When a two-dimensional crystal of PtTiSe4 in C2/m (2 layers) is calculated with r2SCAN+D3(BJ), the ionization potential is 5.58 eV.